DFT results

With DFT-r2SCAN, we obtain for PrBi (space group Fm-3m) (remark: 4f moments left out) a net magnetization of 0.0 μ_B/atom.
With r2SCAN+U, we obtain for Co16SiO3(CO3)15 (space group R32, #155) a net magnetization of 0.0 μ_B/atom.
Calculations on Gd8Al7MoO24 (space group P-1, #2) with DFT-r2SCAN (remark: the magnetic order is undecided) yield a net magnetization of 1.3 μ_B/atom.
Calculations on neodymium orthoantimonate (space group C2/c, #15) with DFT-HSE06 (remark: 4f moments left out) yield a net magnetization of 0.0 μ_B/atom.